DFT results

| Compound | System | Functional | Remark | Intrinsic coercive field for forward switching, from the steepest slope of the energy path [MV/cm] | Intrinsic E_c from the steepest slope of the path (backward) [MV/cm] |
|---|---|---|---|---|---|
| Gd-substituted polar orthorhombic Hf0.5Zr0.5O2 with Gd on 6.25% of cation sites and 1.56% of the O sites vacant to compensate it | (111) layer under equibiaxial strain of -1%, one Hf15Zr15Gd2O63 special quasi-random cell, domain-wall-free polarization reversal through the tetragonal phase | r2SCAN+rVV10 | this method missed its lab check; the tetragonal structure is distorted; real films switch at far lower fields | 10.3 | 8.3 |